Calculated properties

HSE06@PBE predicts that MgCd2ZnTe4 [P3m1] has a calculated smallest direct gap of 1.798 eV.